Computed values

At the DFT (r2SCAN) level, He(i) in CuAl2 (copper dialuminide) (I4/mcm, no. 140) (lowest-energy site, He coordinated by 2 Al, host Al pushed off lattice sites) shows a shortest He-Al interatomic distance of 2.05 angstrom and a d(He–V_Al) with the vacancy at the nearest ideal Al site of 1.35 angstrom.